First-principles data

Q: What does RPBE//rev-vdW-DF2 give for the reaction Ni(Cp)* → Ni* + (Cp)* on Ni/Si-terminated NiSi(111) precovered with 10.4 O per nm² (periodic surface cell of 1.16 square nanometres) (remark: the surface itself rearranges; the layer rearranges into a lower form than its reference; an adsorbed state may be short-lived; the layer has a lower arrangement that the search missed; the saddle has no imaginary mode on a rigid slab; counts from the reactant's rearranged layer; the top may be too high, as its layer is in a higher form than the reactant's; the search may have missed a lower arrangement of the layer; may include a further rebuilding of the surface)?
A: The activation energy from the adsorbed reactant is 0.28 eV.

Q: What does HSE06 on r2SCAN geometries give for S-site Cl at the 30° Zn-core Shockley partial in zinc sulfide ZnS (space group F$\bar{4}$3m, No. 216) (Burgers vector 1/6⟨112⟩, line along ⟨110⟩, glide plane (111), core structure: glide set, unreconstructed, one defect per 15.2 Å of line) (remark: the same calculation in r2SCAN missed its lab check in Si; only the best place tried, as it's hardly bound or is repelled; includes the potential of a charged line, which depends on the cell)?
A: The dislocation binding energy of the defect with charge +1, positive if attractive is -0.29 eV.

Task: estimate the ωB97M-V/SMD//B3LYP-D4 result for the second saddle point on the aqueous NH$_{2}$O⁻ cleavage path of the Si-Si bond of SiH$_{2}$F-SiH$_{3}$ (cluster model of silicon) (3 further explicit waters, etchant at 1 mol/L, associative path; at this point: Si-O forms).
Answer: Wiberg bond index (WBI) for the Si-Si bond to the departing group 0.84, q$_{IAO}$(central Si) 1.02 e, net atomic charge of the leaving Si from IAO population analysis 0.20 e and Wiberg bond order of the Si–O bond being formed 0.18

Q: What does binary-encounter-Bethe (BEB) theory on Hartree-Fock orbitals with an ωB97M-V threshold give for gaseous VI (name: vanadium monoiodide) (remark: not checked against measurements; its ionization threshold is unsure)?
A: The total electron impact ionisation cross-section at 50 eV is 11.5 Å², the total electron impact ionisation cross-section at 70 eV is 11.2 Å², the total electron impact ionisation cross-section at 100 eV is 10.3 Å², the total electron impact ionisation cross-section at 200 eV is 7.73 Å², the total electron impact ionisation cross-section at 500 eV is 4.43 Å² and the total electron impact ionisation cross-section at 1000 eV is 2.67 Å².

Q: What does r2SCAN+rVV10 give for the reaction Me* → CH2* + H* (ligand's decomposition on a metal; following CH4 → Me* + H) on bare Pt(111) (1.07 nm² cell) (remark: its electronic state is in doubt)?
A: The reaction barrier is 0.70 eV and the reverse activation energy is 0.61 eV.

Q: What does PBEsol on r2SCAN geometries give for the recoil ejection of H from the surface of hydroxylated anatase TiO2(001), with 4.7 terminal OH per nm² (hydrogen at the very top of the slab, attached through 1 H–O bond, recoiling perpendicularly outward, 0 K, 1.28 nm² cell) (remark: not checked against measurements)?
A: The unrelaxed binding energy of H (cost of removal as a neutral atom, all atoms fixed) is 5.55 eV.

Task: estimate the TASK result for As on Si's site near the interface of SiO2 on Si(001) (model 3) (at a depth of 1.6 Å in amorphous SiO$_{2}$ from interface 2, 4-fold coordinated by O) (remark: one site in one model; the same calculation in HSE06 missed its lab check).
Answer: ε(0/-1) − E$_{VBM}$, Si 0.76 eV

Q: What does DFT (r2SCAN) give for a vacancy of Sb in zinc-blende GaSb (space group F-43m) (net spin 0 μB at charge +1 and 1 μB at charge 0) (remark: one charge is never the lowest (negative U); such values missed their lab check)?
A: The Franck–Condon energy E$_{FC}$ in final charge state +1, from the ground-state geometry of initial charge state 0 is 0.32 eV and the Franck–Condon energy E$_{FC}$ in final charge state 0, from the ground-state geometry of initial charge state +1 is 0.31 eV.